Within r2SCAN, MnPd4Au4 [I4/mmm, #139] is found to have a states at the Fermi level per eV per atom of its element (Mn 3d) of 0.15, a states at the Fermi level per eV per atom of its element (Pd 4d) of 0.30 and a states at the Fermi level per eV per atom of its element (Au 5d) of 0.089.
Within r2SCAN, Ag3ZnAl2 [Imma, #74] is found to have a states at the Fermi level per eV per atom of its element (Ag 4d) of 0.064, a states at the Fermi level per eV per atom of its element (Zn 3d) of 0.005 and a states at the Fermi level per eV per atom of its element (Al 3p) of 0.31.
Within r2SCAN, TaRe3Be8 [P3m1] is found to have a states at the Fermi level per eV per atom of its element (Ta 5d) of 0.46 and a states at the Fermi level per eV per atom of its element (Re 5d) of 0.52.
Within r2SCAN, MgRuIn2 [Cmcm, #63] is found to have a states at the Fermi level per eV per atom of its element (Ru 4d) of 0.35, a states at the Fermi level per eV per atom of its element (In 5s) of 0.022 and a states at the Fermi level per eV per atom of its element (In 5p) of 0.26.